First-principles data

Compound; Space group; Case; Functional; Remark; Result; experimental value
BeAu2; I4/mmm; -; AM05; -; E_form -0.2 eV atom⁻¹; -
RhPt5; C2/m; -; MS-B86bl; -; electronic density of states near the Fermi level (within about 0.2 eV) 1.776 states/eV per atom; -
NbRuCuAl; F-43m; -; r2SCAN meta-GGA; -; wavenumber of the lowest-lying optical phonon at the Brillouin zone centre (negative if imaginary) 125.7 1/cm; -
Rb2K2Sr3CaSb4; Fmm2; -; r2SCAN meta-GGA; -; "density 3.261 g/cm3; average nearest-neighbor distance 3.356 angstrom; lattice constant a 11.20 angstrom; b-axis length 11.21 angstrom; c lattice constant 16.86 angstrom; mean Ca–neighbor distance (4 nearest neighbors) 3.207 angstrom"; -
BiSb3S4Te2; Cm; -; r2SCAN+D3(BJ); doubtful; "relative permittivity ε_r (electronic contribution, averaged over directions) 17.85; static refractive index n(0) averaged over directions 4.225"; -
Sr2SiO4; I4/mmm; -; HSE06 hybrid DFT; -; computed band gap 5.8 eV; -
Sc2RuZn2; I4/mmm; -; LDA (VWN); doubtful; electronic density of states near the Fermi level (within about 0.2 eV) 0.325 states/eV per atom; -
K2MgSnS4; I-42m; -; MACE-MPA-0 (machine-learned potential); without LO-TO splitting; maximum zone-center phonon frequency (no LO-TO splitting) 342 1/cm; -
BaAuZnIn; R3m; -; HSE06 hybrid DFT; without LO-TO splitting; maximum zone-center phonon frequency (no LO-TO splitting) 156 1/cm; -
GaPS2Se2; C2; on the lattice of InPS2Se2; r2SCAN meta-GGA; -; static relative permittivity 8; -
LiScSSe; P3m1; -; r2SCAN meta-GGA; -; mean atomic volume 21 Å3/atom; -
Ga3AlAs2Sb2; R3m; uniaxial strain ε = +1% along [1-100]; r2SCAN meta-GGA; without LO-TO splitting; maximum zone-center phonon frequency (no LO-TO splitting) 361 1/cm; -
Y2Cu2Sn; Cmmm; -; DFT (PBEsol); -; E_form -0.5 eV atom⁻¹; -
CaAuGe; P-6m2; in the unit cell of BaAuGe; LDA (VWN); -; "electronic density of states near the Fermi level (within about 0.2 eV) 0.499 states/eV per atom; average electron speed at the Fermi level 6.143 10⁵ m/s"; -
HfZrO; P3m1; -; RPA@r2SCAN; -; E_form -1.9 eV atom⁻¹; -
SrIrGe2; R-3m; +2.25% biaxial strain in the (0001) plane, other dimensions held; HSE06 hybrid DFT; -; computed band gap 0.0 eV; -
BaAgO4; P-1; -; LAK; doubtful: it includes the strain energy of another functional's geometry; E_form -1.1 eV atom⁻¹; -
TiTa2Mo; F-43m; -; PET-OMat-S (machine-learned potential); -; "longitudinal sound velocity v_l (polycrystalline) 4.010 km/s; polycrystalline shear wave velocity 1.216 km/s; Debye temperature Θ_D from the average sound velocity 159.9 K"; -
Ba2SrRuSe6; I4/m; -; optB86b-vdW; -; net spin moment 0.1 μ_B/atom; -
HfSnO4; P2/c; -; DFT (PBEsol); -; "wavenumber of the lowest-lying optical phonon at the Brillouin zone centre (negative if imaginary) 105.8 1/cm; average lattice thermal conductivity at room temperature 14.31 W m-1 K-1; κ_l,avg (300 K, no isotope scattering) 14.43 W m-1 K-1"; -
Ag3SeF; R3; -; AK13; -; orientationally averaged effective hole mass (harmonic average) 1.026 m₀; -
A15 vanadium-gallium; -; -; HISS; -; computed band gap 0.0 eV; band gap 0 eV (β, Cr3Si type, a metal, no gap)
TiAgZn2; Fm-3m; in the unit cell of ZrAgZn2; PBEsol+DMFT; -; "largest screened d-shell local moment in the paramagnetic phase 0.564 μ_B; largest instantaneous d-shell moment m_inst 1.908 μ_B; quasiparticle mass enhancement 1.435"; -
Be3Zn2SeTe4; R3m; -2.25% axial strain along [11-20] at fixed cross-section; HSE06 hybrid DFT; -; computed direct gap E_g,dir 2.120 eV; -